[r2SCAN+SOC] PbTe2 [Pa-3, No. 205] (remark: The undoped crystal's own electrons and holes change the coefficient by 10 μV/K or more up to 10¹⁹ per cm³ at 300 K, up to 10¹⁹ at 600 K and up to 10²⁰ at 900 K, and the second set's often at heavier doping and lower temperature too. Those values hang on the gap, and on giving electrons and holes the same relaxation time. r2SCAN can close a real gap. HSE06 gives these bands no gap): intrinsic Seebeck coefficient at 300 K = -10 uV/K, intrinsic Seebeck coefficient at 600 K = 30 uV/K, intrinsic Seebeck coefficient at 900 K = 55 uV/K
[r2SCAN+SOC] Sn3MgCu2S8 [R-3m, No. 166] (remark: The undoped crystal's own electrons and holes change the coefficient by 10 μV/K or more up to 10¹⁸ per cm³ at 600 K and up to 10¹⁹ at 900 K, and the second set's often at heavier doping and lower temperature too. Those values, of which some even have their sign reversed, hang on the gap, and on giving electrons and holes the same relaxation time. r2SCAN usually makes a gap too narrow. HSE06 gives these bands a gap of 1.40 eV): intrinsic Seebeck coefficient at 600 K = -332 uV/K, intrinsic Seebeck coefficient at 900 K = -276 uV/K